First-principles data

N12 gives the neutral Ge_Ta defect (6-fold site) in Ta3Ti3Ge4 (No. 5) (30-atom cell) a density of states within about 0.4 eV of the Fermi level of 0.506 states/eV per atom.
MS-B86bl predicts that a neutral W vacancy (site 3 of 3) in W2MoN3 (P1) (36-atom cell, from the pure elements) (remark: doubtful: it includes the strain energy of another functional's geometry) has a formation energy of -2.32 eV.
r²SCAN-L gives AlSr3O (No. 221) a density of states within about 0.4 eV of the Fermi level of 0.691 states/eV per atom.
r2SCAN predicts that a (11-20) film of YTlGeBr6 (about 14 Å thick (on the ordered crystal's own axes), with I for the outermost Br) has an ionization energy of 6.72 eV.
r²SCAN+D3(BJ) predicts that In2Te5 (C2/m) (remark: doubtful) has a hole mass (harmonic mean over directions) of 0.304 m_e.
optB88-vdW gives the Se_Te defect (3-fold site) in Sn2Te3 (No. 166) (1 in 21) (remark: doubtful: it includes the strain energy of another functional's geometry) a substitution energy of -0.24 eV.
r²SCAN+D3(BJ) predicts that the Br_Se defect (site 4 of 4) in Pt5SSe4Te5 (No. 156) (1 in 12) has a substitution energy of 0.22 eV.
PBEsol+DMFT predicts that NiZrGe (No. 62) has a largest lasting moment of a d shell in the paramagnet of 0.053 μB, a largest instantaneous moment of a d shell of 1.014 μB and a mass enhancement of the quasiparticles of 1.170.
r2SCAN gives the neutral B_i defect in Al8Zr3Y (No. 160) (36-atom cell) a largest shift of a host atom of 0.450 Å.
PBEsol gives Zr3Ni2Ge4 (010) (No. 12) (4.0 Å film) a density of states within about 0.2 eV of the Fermi level of 0.356 states/eV per atom.
r2SCAN predicts that SnCo2Zr2 (110) (No. 65) (14.9 Å film) has a computed band gap of 0.00 eV.
PBEsol predicts that a sheet of HfSSe has an ionization energy of 5.77 eV.
r²SCAN+rVV10 gives the neutral V_Sr defect (site 2 of 2) in FeSr4SbO8 (No. 65) (28-atom cell) (remark: not the ground state) a net spin moment of the cell of 8 μB and a largest spin moment on one atom of 3.265 μB.
PBEsol predicts that Ga2MgGeO6 (110) (No. 15) (12.9 Å film) has an electron affinity of 5.18 eV.
PET-OMat-S (machine-learned potential) gives Ca3Hf2TaN6 (C2/m) (remark: without LO-TO splitting) a highest zone-center phonon of 600 cm⁻¹.
mBEEF gives the neutral V_Cr defect in HfCrCN (No. 8) (32-atom cell, from the pure elements) (remark: doubtful: it includes the strain energy of another functional's geometry) a formation energy of 4.57 eV.